First-principles data

HISS gives the point defect Sn_{Al} in alpha-aluminium oxide (R-3c, No. 167) (M_tot = 1 μ_B at q = 0, M_tot = 0 μ_B at q = -1) (remark: one charge is never the lowest (negative U)) a mass-weighted displacement ΔQ between the charge states (0/-1) of 2.40 amu^½ Å and a largest displacement of an atom between the charge states (0/-1) of 0.18 Å.
RPBE gives boron monoarsenide (F-43m, No. 216) ((111)[11-2] shear with a fixed superimposed hydrostatic pressure of 4 GPa, other stresses relaxed to their hydrostatic values, stress and strain in excess of the hydrostatic preload) (remark: not checked against measurements; another distortion may set in much earlier) an ideal shear strength (first peak of the true stress) of 18.5 GPa and an engineering shear strain at the peak stress of 42 %.
HSE06 on r²SCAN geometries gives an O atom (bonded to 3 In and 1 Ga; 3.26 Å from the defect) at interstitial H (charge +1; as a hydroxyl; nearest metals In at 2.3 Å, In at 2.6 Å, In at 2.7 Å, In at 2.7 Å and Ga at 3.0 Å) in amorphous InGaO_x (In/Ga = 2/1) (remark: such values missed their lab check; a learned potential made the glass) a quadrupole coupling C_Q of ¹⁷O of -3.87 MHz.
optB86b-vdW on r²SCAN geometries predicts that Cd on C's site in Mo2C (Pbcn) (remark: not checked against measurements) has a solution energy (against bulk Cd and diamond) of 7.75 eV.